- LiNbWO6 (space group P-421m): r²SCAN hole mass (harmonic mean over directions) 2.393 m_e, median energy of the optical transitions 6.124 eV
- HfAl2F8 (space group C2/m): DD-PBE0 calculated smallest direct gap 5.828 eV
- SnZn4Se5 (space group I-4m2): PET-MAD-S 1.6 (machine-learned potential) formation energy -0.68 eV/atom
- Sn2Pt3S5Se5 (space group P3m1): vdW-DF3-opt2 (remark: doubtful: the gap is so narrow that the bands may be crossed or inverted) calculated band gap 0.13 eV
- Ag2CoSnS4 (space group I-4): PET-OMat-S (machine-learned potential) shear modulus (Hill average) 19.47 GPa, Young's modulus (Hill average) 52.88 GPa, highest zone-centre vibration of the computed cell 327.5 cm⁻¹, Poisson's ratio (Hill average) 0.358, longitudinal speed of sound in a polycrystal 4.314 km/s, transverse speed of sound in a polycrystal 2.029 km/s
- Ca2RuCoSn4 (space group Amm2): r²SCAN volume 21.7 Å³/atom
- Ta5Mn4Co (space group P4/mmm): r²SCAN density 13.85 g/cm³, mean distance to the nearest neighbour 2.635 Å, lattice constant a 3.050 Å, lattice constant c 15.25 Å, mean distance from the Co site to its 8 nearest neighbours 2.659 Å
- SnPd2Cu (space group P4/mmm): HSE elastic Debye temperature 281.6 K
- 2H-WSe2 (space group P63/mmc), +1.12% shear strain between [11-20] and [1-100]: LDA calculated band gap 0.95 eV; vs expt.: unstrained WSe2 (2H, P63/mmc): band gap 1.2 eV (bulk, indirect)
- SrMoO3 (space group Imma), +0.75% uniaxial strain parallel to [001]: r²SCAN (remark: doubtful) density of states within about 0.2 eV of the Fermi level 0.405 states/eV per atom
- Kr (space group Fm-3m), under 6 GPa pressure: HSE06+BSE binding energy of the lowest direct exciton 0.849 eV, energy of the lowest bright exciton 8.324 eV, onset of strong absorption (10 per μm) 8.083 eV, reflectance at 589 nm 7.133 %, refractive index at 589 nm 1.729, refractive index at 193 nm 2.030; vs expt.: Kr (fcc, Fm-3m) at ambient pressure: exciton binding energy 1.53 eV (Wannier series Rydberg, fitted for n >= 2); Kr (solid, Fm-3m) at ambient pressure: refractive index 1.346 (at 546.1 nm, solid at the triple point)
- TaRuW2Mo2 (space group I4/mmm), same cell size and shape as TaTiW2Mo2: HSEsol density of states within about 0.4 eV of the Fermi level 0.727 states/eV per atom
- Cd2Be3Se5 (space group I-4m2): r²SCAN mean electron effective mass 0.18 m_e
- Cd5ZnS3Se3 (space group P3m1), (10-10) in-plane biaxial strain of -1.5%: AM05 mean electron effective mass 0.11 m_e
- CdZn5Se2Te4 (space group P3m1), same cell size and shape as MgZn5Se2Te4: GW (G0W0 from r2SCAN) calculated smallest direct gap 1.437 eV
- ordered PbTe0.5S0.5 (space group P4/mmm): HSE calculated band gap 0.47 eV